Computed values

With rev-vdW-DF2, we obtain for the band of the antisymmetric Si-O stretch of O bonded to two Si (one mode per cell) at the reacting site after the step O-H* + SiH3(NiPr2) → O-SiH3* + HNiPr2 on hydroxylated α-cristobalite SiO2(101) (single silanols, 4.9 OH/nm²) (lateral cell size 1.6 nm²) (remark: such values missed their lab check in r2SCAN+rVV10; another conformer than in r2SCAN+rVV10; the product may have lower forms) a ν̃_harm of 1088 cm-1.